DFT results

Calculations on monoclinic TaRuO₄ [P2/c, monoclinic] with SevenNet-l3i5 (machine-learned potential) yield a lowest zone-center optical phonon frequency (negative if imaginary) of 50.98 cm⁻¹.

With DFT-PBEsol, we obtain for rhombohedral ZrNa₂SeO₆ [R3̄, rhombohedral] a total (electronic + ionic) dielectric constant of 26.2.

Calculations on rhombohedral Pb₂ScNaO₆ [R3, rhombohedral] with DD-r2SCANH yield a calculated energy band gap of 2.23 eV.

Calculations on C10F4N4S4 [P21/c] (on the lattice of C10H4N4S4) with r2SCAN+D3(BJ) yield an average nearest-neighbor distance of 1.394 Å and an average distance from the F site to its first coordination shell of 1.321 Å.

With DFT-PBEsol, we obtain for MgPt4Zn3 [I4/mmm] a D(E) averaged from about 0.2 eV below to about 0.2 eV above EF of 0.227 states/eV per atom, a Hill-averaged shear modulus GH of 73.40 GPa, an E_VRH of 194.4 GPa, an elastic stiffness constant C11 of 264.3 GPa, an elastic stiffness constant C12 of 144.7 GPa and an elastic stiffness constant C13 of 155.9 GPa.

Calculations on tetragonal oxygen difluoride [P4₂/mnm, tetragonal] with TPSS (remark: doubtful: it includes the strain energy of another functional's geometry) yield a total energy with respect to the Pnma structure of 512.8 meV per atom.

Calculations on tetragonal MoTaTi₂ [P4/mmm, tetragonal] with MACE-MPA-0 (machine-learned potential) yield a lowest zone-center optical phonon frequency (negative if imaginary) of 91.22 cm⁻¹.

Calculations on CoNi3S4 [P-43m] with DFT-r2SCAN yield a net spin moment of 0.18 Bohr magnetons per atom.

With rev-vdW-DF2, we obtain for tetragonal SnMgO₂ [I4mm, tetragonal] a formation enthalpy of -2.02 eV per atom.

With PET-MAD-S 1.6 (machine-learned potential), we obtain for tetragonal PbPt₆Ta [P4/mmm, tetragonal] a bulk modulus of 177 GPa.

With AM05, we obtain for orthorhombic Sn₂Zn₂Sr₃ [Immm, orthorhombic] a D(E) averaged from about 0.2 eV below to about 0.2 eV above EF of 0.451 states/eV per atom.

With N12, we obtain for monoclinic In₂Ru₈Sc₅Hf [P2/m, monoclinic] (remark: doubtful: the cell isn't fully relaxed) an average volume per atom of 16.1 Å³ per atom.

With mBEEF, we obtain for trigonal Al₃CoNi₂ [P3m1, trigonal] a D(E) averaged from about 0.2 eV below to about 0.2 eV above EF of 0.541 states/eV per atom, a spin polarization near the Fermi level of -26.47 % and a maximum atom-resolved spin moment of 1.696 μ_B.

Calculations on orthorhombic Al₂PtEu [Cmcm, orthorhombic] with DFT-PBEsol yield a density of 8.322 g cm⁻³, an average nearest-neighbor distance of 2.643 Å, an a-axis lattice constant of 4.201 Å, a cell length b of 10.62 Å, a c-axis length of 7.174 Å and an average nearest-neighbor distance at the 15-coordinate Eu site of 3.339 Å.

Calculations on tetragonal Al₃Cr [I4/mmm, tetragonal] with DFT-r2SCAN yield a net spin moment of 0.00 Bohr magnetons per atom.

With PBEsol+DMFT, we obtain for D1a Ni₄W a maximum dynamically screened moment of a d shell in the paramagnetic state of 0.092 μ_B, an instantaneous d-shell moment (maximum over sites) of 1.043 μ_B and a QP mass enhancement of 1.379.

With HSEsol, we obtain for CoNiB2 [Pmc21] a calculated energy band gap of 0.00 eV.

Calculations on tetragonal GaCuPd₂ [P4/mmm, tetragonal] (+1.6% biaxial strain in the (001) plane) with MGGAC yield a D(E) averaged from about 0.2 eV below to about 0.2 eV above EF of 0.204 states/eV per atom and an average vF of 6.452 10⁵ m/s.

Calculations on trigonal Co₂BiF₉ [P321, trigonal] with PET-OMat-S (machine-learned potential) yield an elastic stiffness constant C44 of 35.93 GPa and a ν_VRH of 0.221.

With DFT-PBEsol, we obtain for trigonal Sn₂AgCo₉ [P3̄m1, trigonal] a formation enthalpy of 0.21 eV per atom.

Calculations on trigonal PtNbHfS₆ [P3m1, trigonal] (+1% uniaxial strain along [11-20]) with DFT (LDA) yield a D(E) averaged from about 0.2 eV below to about 0.2 eV above EF of 0.286 states/eV per atom.

Calculations on ZrNbSn2Te8 [Pm] with MS0 (remark: doubtful: the average over energy may be far from the value at the Fermi level itself, and can even change the other way) yield a D(E) averaged from about 0.4 eV below to about 0.4 eV above EF of 0.430 states/eV per atom.

With DFT-PBEsol, we obtain for triclinic BiAgS [P1, triclinic] a formation enthalpy of -0.06 eV per atom.

With MACE-MPA-0 (machine-learned potential), we obtain for tetragonal Mg₃Ir₄Fe [P4/mmm, tetragonal] (remark: without LO-TO splitting) a maximum zone-center phonon frequency (no LO-TO splitting) of 350 cm⁻¹.